Q: What does optB88-vdW//r²SCAN+rVV10 give for MoF6 adsorbed on a full inhibitor layer of butylphosphonic acid (bound by BuPO3H2 → PC4H10O3* + ½ H2; 5.4 per nm²) on clean W(110) surface (1.48 nm² cell) (remark: not checked against measurements; the adsorbed precursor is ionized, so this holds only at about one per cell)?
A: The molecular adsorption energy (negative if bound) is -1.97 eV.

Task: estimate the RPBE//r²SCAN+rVV10 result for H2O adsorbed on a full inhibitor layer of acetic acid (bound by AcOH → C2H3O2* + H*; 3.2 per nm²) on clean C54-TiSi$_2$(001) surface (1.57 nm² cell) (remark: r2SCAN+rVV10 missed its lab check on layers' densities and losses; includes a rearrangement of the surface; the slab has a lower form).
Answer: molecular adsorption energy (negative if bound) -0.29 eV

Q: What does r²SCAN+rVV10 give for diethylzinc adsorbed on a-HfO$_2$ (6.7 OH/nm²) (1.19 nm² cell) (remark: not checked against measurements; one patch of a glass that a learned potential made)?
A: The molecular adsorption energy (negative if bound) is -1.06 eV.

Q: What does RPBE//r²SCAN+rVV10 give for H2 adsorbed on TiN(111) with a full O overlayer on the next-layer N sites, a third of it H-terminated, carrying O-MoOF$_3$* from MoOF$_4$ + O-H* → O-MoOF$_3$* + HF (0.93 nm² cell) (remark: not checked against measurements)?
A: The molecular adsorption energy (negative if bound) is -0.02 eV.

Task: estimate the rev-vdW-DF2//r²SCAN+rVV10 result for bis(ethylbenzene)molybdenum adsorbed on SiO$_2$(101) (α-cristobalite, 4.9 Si-H/nm²) (1.63 nm² cell) (remark: not checked against measurements).
Answer: molecular adsorption energy (negative if bound) -0.54 eV

Task: estimate the optB88-vdW//r²SCAN+rVV10 result for RuO4 adsorbed on a full inhibitor layer of octylphosphonic acid (bound by OctPO3H2 → PC8H18O3* + ½ H2; 5.4 per nm²), less one molecule per cell, on clean Cu(111) surface (1.48 nm² cell) (remark: not checked against measurements; it binds more strongly between the inhibitors; the reference layer relaxed to a lower form).
Answer: molecular adsorption energy (negative if bound) -0.57 eV

Q: What does HSE06-D3(BJ)//r²SCAN+rVV10 give for tricarbonyl(trimethylenemethane)ruthenium adsorbed on bare amorphous Al2O3 (1.11 nm² cell) (remark: not checked against measurements; one patch of a glass that a learned potential made; the adsorbed molecule has a nearly broken bond)?
A: The molecular adsorption energy (negative if bound) is -1.43 eV.

Task: estimate the HSE06-D3(BJ)//r²SCAN+rVV10 result for H2 adsorbed on β-Si3N4(0001) with 6.0 OH and 6.0 NH per nm², carrying the product of O-H* + Mo(C6H6)2 → O-Mo(C6H6)(C6H6·H)* (1.50 nm² cell) (remark: not checked against measurements; the slab has a lower form).
Answer: molecular adsorption energy (negative if bound) -0.10 eV

Task: estimate the rev-vdW-DF2//r²SCAN+rVV10 result for RuO4 adsorbed on a full inhibitor layer of benzenethiol (bound by PhSH → C6H5S* + ½ H2; 1.9 per nm²) on clean Ru(0001) surface (1.57 nm² cell) (remark: not checked against measurements).
Answer: molecular adsorption energy (negative if bound) -1.69 eV

Task: estimate the HSE06-D3(BJ)//r²SCAN+rVV10 result for H2 adsorbed on Cu2O(100) with 5.6 bridging OH per nm² (a model of copper's native oxide), carrying the product of O-H* + MoO2(acac)2 → O-MoO2(acac)* + Hacac (1.43 nm² cell) (remark: not checked against measurements; the precursor's own reaction is doubtful).
Answer: molecular adsorption energy (negative if bound) -0.13 eV

Task: estimate the rev-vdW-DF2//r²SCAN+rVV10 result for tricarbonyl(trimethylenemethane)ruthenium adsorbed on a full inhibitor layer of 3-hexyne (bound by hexyne → C6H10*; 0.6 per nm²) on model ruthenium native oxide, disordered RuO$_2$ on Ru(0001), OH density 3.8 per nm² (1.57 nm² cell) (remark: not checked against measurements; its electronic state is in doubt; one patch of a glass that a learned potential made).
Answer: molecular adsorption energy (negative if bound) -0.78 eV

Q: What does optB88-vdW//r²SCAN+rVV10 give for MoO2Br2 adsorbed on wurtzite CoO(0001) with 5.7 bridging OH per nm² (a model of cobalt's native oxide) (1.40 nm² cell) (remark: not checked against measurements; includes a rearrangement of the surface; this method nearly closes the oxide's gap)?
A: The molecular adsorption energy (negative if bound) is -2.97 eV.

Q: What does HSE06-D3(BJ)//r²SCAN+rVV10 give for HfCl4 adsorbed on a full inhibitor layer of aniline (bound by aniline + OH* → C6H6N* + H2O; 3.3 per nm²), less one molecule per cell, on hydroxylated hexagonal La2O3(0001), with 10.0 OH per nm² (1.20 nm² cell) (remark: not checked against measurements; the slab has a lower form; the surface has many forms, and lower ones may exist)?
A: The molecular adsorption energy (negative if bound) is -1.96 eV.

Task: estimate the rev-vdW-DF2//r²SCAN+rVV10 result for MoO2Cl2 adsorbed on Si$_{0.5}$Ge$_{0.5}$(100) carrying OH on the Si and H on the Ge of each dimer, alternately on either side of the row (1.22 nm² cell) (remark: not checked against measurements; a lower, reacted state exists; one random arrangement of the alloy).
Answer: molecular adsorption energy (negative if bound) -0.77 eV

Q: What does rev-vdW-DF2//r²SCAN+rVV10 give for pentakis(dimethylamido)tantalum adsorbed on a full inhibitor layer of aniline (bound by aniline → C6H6N* + ½ H2; 3.9 per nm²) on clean distorted cubic-phase TaN(100) (1.54 nm² cell) (remark: not checked against measurements; its electronic state is in doubt; the ideal slab's distortion is peculiar to this cell)?
A: The molecular adsorption energy (negative if bound) is -0.60 eV.